Simulation summary

A two-dimensional (2D) nanosheet of NbWSe₄ was studied in DFT (r2SCAN) (remark: doubtful: it includes the strain energy of another functional's geometry), where its formation energy equals -0.76 eV/atom.

sulvanite Cu₃NbTe₄ was studied in DFT (PBEsol), where its formation energy equals -0.25 eV/atom.

Within optB88-vdW, Bi3Ta3Te4Se2 in P3m1 (remark: doubtful: it includes the strain energy of another functional's geometry) is found to have a formation energy of -0.02 eV/atom.

Within DFT-LDA, TiReS4 in P-6m2 (remark: doubtful: it includes the strain energy of another functional's geometry) is found to have a formation energy of -0.92 eV/atom.

Sr2ZrTiO6 in P4/mmm was studied in DFT (PBE), where its formation energy equals -3.17 eV/atom.

V₃NiAl₂B in #227 was studied in DFT (PBE), where its formation energy equals -0.43 eV/atom.

Within r²SCAN+rVV10, TiIr4Al in F-43m (remark: doubtful: it includes the strain energy of another functional's geometry) is found to have a formation energy of -0.19 eV/atom.

TaRuSe₄ in #14 was studied in DFT (PBEsol), where its formation energy equals -0.35 eV/atom.

Within DFT (PBEsol), Al₄PAs₃ in #7 is found to have a formation energy of -0.47 eV/atom.

Within PET-OMAD-S (machine-learned potential), Tl₅AlBi₆ in #139 is found to have a formation energy of 0.03 eV/atom.

Within PET-OMAD-S (machine-learned potential), InGaTe₂ in #166 is found to have a formation energy of -0.26 eV/atom.

PtGa₄ in #69 was studied in DFT (PBE), where its formation energy equals -0.31 eV/atom.

Ru₃O₈ in #65 was studied in DFT-LDA, where its formation energy equals -1.21 eV/atom.

When InSb (zincblende, F-43m) is measured, the formation enthalpy is -30.5 kJ/mol (300 K). InSb in #187 was studied in DFT-LDA, where its formation energy equals 0.11 eV/atom.

ScTaO₄ in #36 was studied in DFT (PBEsol), where its formation energy equals -3.15 eV/atom.

Within PBE+rVV10L, SnWTe4 in P-6m2 (remark: doubtful: it includes the strain energy of another functional's geometry) is found to have a formation energy of 0.03 eV/atom.

Within DFT (PBE), V₅C₂N₃ in #166 is found to have a formation energy of -0.79 eV/atom.

Within PET-MAD-S 1.6 (machine-learned potential), Pb2Si2CGe3 in Cmm2 is found to have a formation energy of 0.41 eV/atom.

L10 FePd in #123 was studied in DFT (PBE), where its formation energy equals -0.06 eV/atom.

Measurements on La2O3 (hexagonal, P-3m1) find a formation enthalpy of -428.7 kcal/mol (298.15 K). Within DFT (PBE), cubic La₂O₃ (remark: doubtful: it includes the strain energy of another functional's geometry) is found to have a formation energy of -3.42 eV/atom.

CoPtCu in #156 was studied in DFT (r2SCAN) (remark: doubtful: it includes the strain energy of another functional's geometry), where its formation energy equals 0.02 eV/atom.

NbTaGe₂ in #123 was studied in DFT (PBE), where its formation energy equals 0.00 eV/atom.

CuScO₂ in #123 was studied in DFT-LDA, where its formation energy equals -2.14 eV/atom.

RuTi2 in Fm-3m was studied in DFT (PBE), where its formation energy equals -0.10 eV/atom.

grattarolaite (Fe3PO7) in R3m was studied in DFT (PBEsol) (remark: doubtful: it includes the strain energy of another functional's geometry), where its formation energy equals -1.49 eV/atom.

Within PET-OMAD-S (machine-learned potential), Ru₂CTe in #31 is found to have a formation energy of 0.31 eV/atom.

In7P6As in Imm2 was studied in DFT-LDA (remark: doubtful: it includes the strain energy of another functional's geometry), where its formation energy equals -0.20 eV/atom.

InGa₂Al₃Sb₆ in #6 was studied in revTPSS (remark: doubtful: it includes the strain energy of another functional's geometry), where its formation energy equals -0.07 eV/atom.

Ba₄Zr₃SnO₁₂ in #229 was studied in DFT-LDA, where its formation energy equals -3.44 eV/atom.

CuInI₄ in #166 was studied in PBE+D3(BJ), where its formation energy equals -0.50 eV/atom.

Within PET-OMat-S (machine-learned potential), SiGe in #156 is found to have a formation energy of 0.02 eV/atom.

Within DFT (PBE), Ba₂AlTaO₆ in #225 is found to have a formation energy of -2.99 eV/atom.